Calculated properties

Formula, Space group, Case, Method, Result
Fe3Co3Pt2Ni2, P4mm, -, DFT (PBEsol), formation enthalpy -0.03 eV/atom
Al2O3 (010), P21/c, thickness t = 12.0 Å, r2SCAN meta-GGA, ionisation energy 7.59 eV